DFT results

compound, system, theory, remark, "d_min(Mo–X), X = any neighbouring atom [Å]"
an extra Mo atom in amorphous SrTiO3, "charge +1, mean over cells' lowest sites", r²SCAN, this method missed its lab check; a learned potential made the glass, 1.98